First-principles data

| Formula | Space group | Functional | Remark | Net magnetic moment [μB/atom] |
|---|---|---|---|---|
| CuGa2AsS2 | I-4m2 | HSE06 | - | 0.0 |
| ordered LaSe₁.₇₅S₀.₂₅ | P1, no. 1 | r2SCAN | - | 0.0 |
| Hf3Te2 | I4/mmm | r2SCAN+D4 | - | 0.0 |
| Ag2HgGeTeSe3 | Cm | r2SCAN+rVV10 | - | 0.0 |
| InNi₆Y₁₂ | Im-3, no. 204 | r2SCAN | the magnetic order is undecided | 0.1 |
| ZrPt2Cu | P4/mmm | r2SCAN | - | 0.0 |
| Sn₂Te₃ | R-3m, no. 166 | rev-vdW-DF2 | - | 0.0 |
| InCdAu | F-43m, no. 216 | r2SCAN | - | 0.0 |